Computed values

With HSE, we obtain for CsLaCoO$_4$ (P2$_1$/m) a calculated lowest direct bandgap of 3.07 eV.
With HSE, we obtain for CaPbCoF6 (P-31c) a calculated lowest direct bandgap of 5.19 eV and a calculated E$_{gap}$ with SO coupling of 5.02 eV.
Calculations on Li$_4$Ca$_3$Mn$_2$N$_6$ (C2/m) with HSE yield a calculated lowest direct bandgap of 1.31 eV.
With HSE, we obtain for K3NpF6 (P21/c) a calculated lowest direct bandgap of 2.64 eV.
Calculations on KAgTcBr6 (P-31c) with HSE yield a calculated lowest direct bandgap of 2.21 eV.
With HSE, we obtain for TcHBrCl$_6$ (P1) a calculated lowest direct bandgap of 2.73 eV.
With r²SCAN, we obtain for CeTl$_2$F$_6$ (Immm) a calculated lowest direct bandgap of 1.53 eV and a calculated E$_{gap}$ with SO coupling of 1.45 eV.
With HSE, we obtain for Cr$_3$V(PO$_4$)$_6$ (P1) a calculated lowest direct bandgap of 1.28 eV.
With HSE, we obtain for Na$_3$PbIn$_3$O$_8$ (R-3m) a calculated lowest direct bandgap of 3.03 eV, a calculated E$_{gap}$ with SO coupling of 3.01 eV and a calculated min. direct gap (incl. SOC) of 3.01 eV.
With HSE, we obtain for CaAg$_2$P$_4$O$_{12}$ (P4/nbm) a calculated lowest direct bandgap of 4.62 eV and a calculated E$_{gap}$ with SO coupling of 4.55 eV.
With r²SCAN, we obtain for Cu$_3$In$_3$Ta$_2$S$_8$ (C2) a calculated lowest direct bandgap of 2.23 eV and a calculated E$_{gap}$ with SO coupling of 2.01 eV.
With r²SCAN, we obtain for Ba$_4$Y$_3$F$_{17}$ (P1) a calculated lowest direct bandgap of 7.55 eV.
Calculations on Na$_2$NiPtO$_4$ (P2/m) with HSE yield a calculated lowest direct bandgap of 2.59 eV and a calculated E$_{gap}$ with SO coupling of 2.63 eV.
With r²SCAN, we obtain for CsNa$_2$Cd$_2$F$_7$ (I4/mmm) a calculated lowest direct bandgap of 5.49 eV.
Calculations on ordered Rb$_{0.5}$Li$_{0.5}$ReO$_4$ (C2/m) with HSE yield a calculated lowest direct bandgap of 5.74 eV, a calculated E$_{gap}$ with SO coupling of 5.71 eV and a calculated min. direct gap (incl. SOC) of 5.72 eV.
With HSE, we obtain for Ca$_2$AgAtO$_6$ (R3) a calculated lowest direct bandgap of 0.56 eV, a calculated E$_{gap}$ with SO coupling of 0.53 eV and a calculated min. direct gap (incl. SOC) of 0.55 eV.